First-principles data

When monoclinic La₂SiO₅ is calculated with r2SCAN+rVV10, the calculated density is 5.55 g/cc, the energy relative to the most stable decomposition products is -32 meV per atom and the crystal binding energy relative to isolated atoms is 7.09 eV per atom. When the Ta₄WGeB₂(105) surface in I4/mcm, tetragonal is calculated with r²SCAN, the surface energy γ is 3.15 J m-2. We ran HSE06 on SrGa₂B₂O₇ in Cmcm, orthorhombic and found that its enthalpy of formation is -2.46 eV per atom. When the (011) surface of orthorhombic PtSi in Pnma is calculated with r²SCAN, the adsorption energy of intact H₂S (r²SCAN) is -0.37 eV. We ran r²SCAN on a dilute Nb solute in TiW3 in Fm-3m and found that its enthalpy of dissolution per Nb atom is -0.13 eV, its E_sol(Nb) at the solubility limit is -0.13 eV and its ΔV_rel(Nb) is 2.0 Å³. We ran a learned potential on Co₂AlGe₂ in P-3m1, trigonal (pair: Al Ge) and found that its minimum MLIP antisite pair formation energy (cells relaxed with the MLIP, not with DFT) is -0.07 eV and its ΔE of the lowest-energy other atomic arrangement vs. the reference crystal by machine-learning force field (minimal cells, or any cell if clearly more stable than the reference, MLFF-relaxed and not DFT-relaxed) is -30 meV per atom. When the Mg₈PdPt₂(100) surface in Immm, orthorhombic is calculated with r²SCAN, the surface energy γ is 1.05 J m-2. When Va(Sb) in BiSb₇Te₁₂ in C2/m, monoclinic is calculated with a hydrogen-like model (on r2SCAN+rVV10's band mass) (remark: a hydrogen-like estimate), the HSE06-calculated depth ΔE of the deepest defect level from the closer of E_c and E_v is 0.01 eV.